DFT results

Task: estimate the r2SCAN meta-GGA result for Ta5Ru6Ga (Immm).
Answer: absorptive part of the interband relative permittivity at 0.5 eV 54, absorptive part of the interband relative permittivity at 0.75 eV 37, absorptive part of the interband relative permittivity at 1 eV 25, absorptive part of the interband relative permittivity at 1.25 eV 24, absorptive part of the interband relative permittivity at 1.5 eV 24 and absorptive part of the interband relative permittivity at 2 eV 27